Calculated properties

- RbPdPS4 (I4/mcm): r²SCAN+rVV10 lowest optic-mode frequency ω_opt,min 13 cm⁻¹, maximum zone-center phonon frequency with LO-TO splitting 608 cm⁻¹
- ZrSn2S6 (C2/m): r²SCAN+rVV10 lowest optic-mode frequency ω_opt,min 40 cm⁻¹, maximum zone-center phonon frequency with LO-TO splitting 356 cm⁻¹
- parapierrotite (TlSb5S8): r²SCAN+rVV10 lowest optic-mode frequency ω_opt,min 23 cm⁻¹, maximum zone-center phonon frequency with LO-TO splitting 355 cm⁻¹
- Zr7O9F10 (Pbam): r²SCAN+rVV10 lowest optic-mode frequency ω_opt,min -121 cm⁻¹, maximum zone-center phonon frequency with LO-TO splitting 888 cm⁻¹
- TaO2(ClO2) (P21): r²SCAN+rVV10 lowest optic-mode frequency ω_opt,min 48 cm⁻¹, maximum zone-center phonon frequency with LO-TO splitting 960 cm⁻¹, total bandwidth of hyperbolic dispersion 588 cm⁻¹, lowest polar phonon frequency 84 cm⁻¹
- Na2MgSnTe4 (I-42m): r²SCAN+rVV10 lowest optic-mode frequency ω_opt,min 52 cm⁻¹, maximum zone-center phonon frequency with LO-TO splitting 276 cm⁻¹, Na vibrational wavenumber (in phase with its own images) 89 cm⁻¹
- rock salt silver bromide (Fm-3m): r²SCAN+rVV10 lowest optic-mode frequency ω_opt,min 92 cm⁻¹, maximum zone-center phonon frequency with LO-TO splitting 133 cm⁻¹, Ag vibrational wavenumber (in phase with its own images) 70 cm⁻¹
- KNiHg8 (Fm-3m): DFT (r2SCAN) lowest optic-mode frequency ω_opt,min -26 cm⁻¹, highest Γ-point phonon frequency without LO–TO splitting 175 cm⁻¹
- sodium yttrium sulfide (R-3m): r²SCAN+rVV10 lowest optic-mode frequency ω_opt,min 135 cm⁻¹, maximum zone-center phonon frequency with LO-TO splitting 337 cm⁻¹, Na vibrational wavenumber (in phase with its own images) 162 cm⁻¹
- Hf2Cl7 (C2): r²SCAN+rVV10 lowest optic-mode frequency ω_opt,min 36 cm⁻¹, maximum zone-center phonon frequency with LO-TO splitting 382 cm⁻¹
- TlGaSn2Se6 (P1): r²SCAN+rVV10 lowest optic-mode frequency ω_opt,min 20 cm⁻¹, maximum zone-center phonon frequency with LO-TO splitting 266 cm⁻¹, Tl vibrational wavenumber (in phase with its own images) 29 cm⁻¹
- TiReO5(CN) (Cm): r²SCAN+rVV10 lowest optic-mode frequency ω_opt,min 33 cm⁻¹, maximum zone-center phonon frequency with LO-TO splitting 2290 cm⁻¹, total bandwidth of hyperbolic dispersion 617 cm⁻¹, lowest polar phonon frequency 33 cm⁻¹
- CsCuMg2Te3 (Ama2): r²SCAN+rVV10 lowest optic-mode frequency ω_opt,min 29 cm⁻¹, maximum zone-center phonon frequency with LO-TO splitting 318 cm⁻¹, Cs vibrational wavenumber (in phase with its own images) 39 cm⁻¹
- RbGaAl2Te5 (Cm): r²SCAN+rVV10 lowest optic-mode frequency ω_opt,min 36 cm⁻¹, maximum zone-center phonon frequency with LO-TO splitting 380 cm⁻¹, Rb vibrational wavenumber (in phase with its own images) 51 cm⁻¹
- PbGeBr2Cl2 (P1): r²SCAN+rVV10 lowest optic-mode frequency ω_opt,min 33 cm⁻¹, maximum zone-center phonon frequency with LO-TO splitting 272 cm⁻¹, total bandwidth of hyperbolic dispersion 165 cm⁻¹, lowest polar phonon frequency 43 cm⁻¹
- alpha-zirconium nitride iodide: r²SCAN+rVV10 lowest optic-mode frequency ω_opt,min 40 cm⁻¹, maximum zone-center phonon frequency with LO-TO splitting 670 cm⁻¹
- YAgS2 (I41md): r²SCAN+rVV10 lowest optic-mode frequency ω_opt,min 6 cm⁻¹, maximum zone-center phonon frequency with LO-TO splitting 351 cm⁻¹, Ag vibrational wavenumber (in phase with its own images) 50 cm⁻¹
- K3SbTe3 (P213): r²SCAN+rVV10 lowest optic-mode frequency ω_opt,min 29 cm⁻¹, maximum zone-center phonon frequency with LO-TO splitting 177 cm⁻¹
- vanadium dioxyfluoride (Pnma): r²SCAN+rVV10 lowest optic-mode frequency ω_opt,min 54 cm⁻¹, maximum zone-center phonon frequency with LO-TO splitting 1115 cm⁻¹
- KVBr6 (R-3): r²SCAN+rVV10 lowest optic-mode frequency ω_opt,min 42 cm⁻¹, maximum zone-center phonon frequency with LO-TO splitting 276 cm⁻¹, K vibrational wavenumber (in phase with its own images) 72 cm⁻¹
- CsSnIBr2 (P4/mbm): r²SCAN+rVV10 lowest optic-mode frequency ω_opt,min -22 cm⁻¹, maximum zone-center phonon frequency with LO-TO splitting 152 cm⁻¹
- B2SO6 (Ibam): r²SCAN+rVV10 lowest optic-mode frequency ω_opt,min 50 cm⁻¹, maximum zone-center phonon frequency with LO-TO splitting 1467 cm⁻¹, total bandwidth of hyperbolic dispersion 799 cm⁻¹, lowest polar phonon frequency 186 cm⁻¹
- HgSbAsS4 (P1): r²SCAN+rVV10 lowest optic-mode frequency ω_opt,min 51 cm⁻¹, maximum zone-center phonon frequency with LO-TO splitting 382 cm⁻¹, total bandwidth of hyperbolic dispersion 171 cm⁻¹
- hafnium monohydride (P42/mmc): DFT (r2SCAN) lowest optic-mode frequency ω_opt,min 115 cm⁻¹, highest Γ-point phonon frequency without LO–TO splitting 1373 cm⁻¹, hydrogen vibration frequency with the remaining atoms frozen 1293 cm⁻¹
- LaAcI2Br4 (Pm): r²SCAN+rVV10 lowest optic-mode frequency ω_opt,min 56 cm⁻¹, highest vibrational frequency 167 cm⁻¹
- Tl2CdSiTe4 (I-42m): r²SCAN+rVV10 lowest optic-mode frequency ω_opt,min 26 cm⁻¹, maximum zone-center phonon frequency with LO-TO splitting 347 cm⁻¹
- K3Cu8Te10 (Immm): DFT (r2SCAN) lowest optic-mode frequency ω_opt,min -23 cm⁻¹, highest Γ-point phonon frequency without LO–TO splitting 190 cm⁻¹
- Ra3BaI8 (Pm-3m): r²SCAN+rVV10 lowest optic-mode frequency ω_opt,min 36 cm⁻¹, highest vibrational frequency 109 cm⁻¹
- Lu7Y2Pd6Cu (P4mm): DFT (r2SCAN) lowest optic-mode frequency ω_opt,min 20 cm⁻¹, highest Γ-point phonon frequency without LO–TO splitting 141 cm⁻¹, Y vibrational wavenumber (in phase with its own images) 86 cm⁻¹
- yttrium metaborate (C2/c): r²SCAN+rVV10 lowest optic-mode frequency ω_opt,min 109 cm⁻¹, maximum zone-center phonon frequency with LO-TO splitting 1588 cm⁻¹, total bandwidth of hyperbolic dispersion 785 cm⁻¹, lowest polar phonon frequency 166 cm⁻¹
- alpha-zirconium nitride chloride: r²SCAN+rVV10 lowest optic-mode frequency ω_opt,min 81 cm⁻¹, maximum zone-center phonon frequency with LO-TO splitting 726 cm⁻¹
- TlPSe2S (Cmmm): r²SCAN+rVV10 lowest optic-mode frequency ω_opt,min 29 cm⁻¹, maximum zone-center phonon frequency with LO-TO splitting 540 cm⁻¹, Tl vibrational wavenumber (in phase with its own images) 48 cm⁻¹